Formula  Case  Method  Remark  Shortest bond from adsorbate Sn to surface Ir [Å]
SnCl4/(2×2)-O/Ir(111) with a quarter monolayer of fcc-site O  adsorbed as the whole molecule, 0.98 per square nanometre  vdW-DF2  at best metastable, as a reacted form is lower in r2SCAN+rVV10  2.75